Calculations on the etch step *ZrF5 + *O + HF(g) + H2O(g) → *ZrF5-F + *O-H + H2O(g) (HF splitting its H-F bond over ZrF5 and O, with H2O as the proton's relay) on surface-fluorinated monoclinic ZrO<sub>2</sub>(-111) (F coverage: 18.0 atoms/nm²) (1.33 nm² cell) with r2SCAN+rVV10 (remark: other bonds change too; the saddle covers only a later part of the step; the saddle may be that of another motion; the surface is metastable, as it has a lower form) yield a transition-state Bader charge of the reacting Zr atom of 2.79 e and a transition-state Bader charge of the reacting F atom of -0.67 e.